At the r²SCAN+rVV10 level, a surface N atom (bonded to 3 Si, and to Hf of the adsorbate; level with the adsorbate-free surface's top heavy atom; one of 2 alike) beside intact adsorbed HfCl4 on clean β-Si₃N₄(10-10) surface (surface coverage 0.76 nm⁻²) (remark: partly dissociated, with a bond stretched by over 18%; at best metastable, as a reacted form is lower) shows a shortest bond length N-Si of 1.75 Å, a longest bond length N-Si of 1.84 Å and a bond length N-Hf (to the adsorbate) of 2.33 Å.
According to r²SCAN+rVV10, an N atom (in H7NSi3; bonded to 3 Si) of reacted trisilylamine (split into H7NSi3 (on N) and 2 × H (on Ga)) on bare GaN(10-10) (coverage 1.01 per nm²) (remark: other products may be lower) has a shortest bond length N-Si of 1.72 Å, a longest bond length N-Si of 1.76 Å and a height above the adsorbate-free surface's top heavy atom of 2.4 Å.